scheelite LaNbO4
functional: r2SCAN
formation enthalpy: -3.42 eV atom⁻¹

Na3Pu3TeS8 in R-3m
functional: r2SCAN
formation enthalpy: -1.54 eV atom⁻¹

ScMn6Ga2Ge4 in P-6m2
functional: r2SCAN
formation enthalpy: -0.27 eV atom⁻¹

Li5Mg2Ag5 in C2/m
functional: r2SCAN
formation enthalpy: -0.16 eV atom⁻¹